Simulation summary

## TaMo2S3Se3 [Cm, No. 8], free-standing 2D crystal, 1-layer slab
r²SCAN+D3(BJ) results
density of states N(E) averaged over approximately EF ± 0.2 eV: 0.331 states/eV per atom

## Mn2ZnC [P63/mmc, No. 194]
HSE06 hybrid DFT results
density of states N(E) averaged over approximately EF ± 0.2 eV: 0.315 states/eV per atom
electron spin polarization in an energy window around EF: -9.31 %
maximum atom-resolved spin moment: 2.977 μB

## Nb2TiMoC4 [I-4m2, No. 119]
HSE06 hybrid DFT results
density of states N(E) averaged over approximately EF ± 0.2 eV: 0.324 states/eV per atom

## MoIr8 [I4/mmm, No. 139], (100) surface, film thickness 16.3 Å
DFT (PBEsol) results
density of states N(E) averaged over approximately EF ± 0.2 eV: 0.962 states/eV per atom

## Hf5PtZn4 [P4/mmm], (101) surface, 12.9 Å film
SOGGA results
density of states N(E) averaged over approximately EF ± 0.2 eV: 0.747 states/eV per atom

## Ag3CuAl2 [P4mm, No. 99], (110) surface, film thickness 10.7 Å
r2SCAN meta-GGA results
density of states N(E) averaged over approximately EF ± 0.2 eV: 0.304 states/eV per atom

## Ag5Al [P-62m, No. 189], (10-10) surface, film thickness 17.1 Å
WC results
density of states N(E) averaged over approximately EF ± 0.2 eV: 0.321 states/eV per atom

## ordered InAs0.4Sb0.6 [C2/m, No. 12], (110) surface, film thickness 7.8 Å
TM results
remark: doubtful: the cells may differ in a second way, such as a distortion that only some of them made, so their differences needn't come from the stated change
density of states N(E) averaged over approximately EF ± 0.2 eV: 0.198 states/eV per atom

## hexagonal ditungsten trinitride
HSE12s results
density of states N(E) averaged over approximately EF ± 0.2 eV: 0.287 states/eV per atom

## CaMg2Cu2, (010) surface slab, film thickness ~9 Å, plane indexed on the ordered lattice
HSE06 hybrid DFT results
remark: doubtful
density of states N(E) averaged over approximately EF ± 0.2 eV: 0.447 states/eV per atom

## V3W3Mo2 [Immm, No. 71], (100) surface, film thickness 6.1 Å
HSE06 hybrid DFT results
remark: doubtful: the cells may differ in a second way, such as a distortion that only some of them made, so their differences needn't come from the stated change
density of states N(E) averaged over approximately EF ± 0.2 eV: 0.612 states/eV per atom

## Ag3InSn2 [Cmcm, No. 63], (010) surface, film thickness 12.8 Å
HSE06 hybrid DFT results
remark: doubtful
density of states N(E) averaged over approximately EF ± 0.2 eV: 0.278 states/eV per atom